{"formula": "free-standing HfO2 slab (parent phase: tetragonal P42/nmc, orientation: (101), cation layers: 6)", "case": "indexed on a 3.6 × 3.6 × 5.2 Å cell, with 2 H2O taken up on each face, doped with 2 Y for Hf and 1 O vacancy per 45 Å² cell, dopants in the outermost cation layer at the face with the lower vacuum level before doping", "xc": "LDA on r²SCAN+rVV10 geometries", "remark": "not checked against measurements; includes the doped film's leaving its phase", "solution energy (taking up bixbyite Y2O3 and giving off monoclinic HfO2) [eV per Y]": -0.663}